Computed values

At the r2SCAN on HSE06 geometries level, a complex of a Mg-on-Si substitution and a vanadium-on-Si substitution in 4H-silicon carbide (4H polytype, charge -2, spin 1/2, on the quasi-cubic site of Si and the quasi-cubic site of Si, about C1 symmetry, nucleus: Si with 4 C at 1.81 to 1.90 Å, 3.1 Å from the atom with the most spin) (remark: the isotropic part lacks core polarization) shows a ²⁹Si Fermi contact term of -33.4 MHz and a ²⁹Si anisotropic HFCC A_aniso (A∥ = A_iso + 2A_aniso) of -1.81 MHz.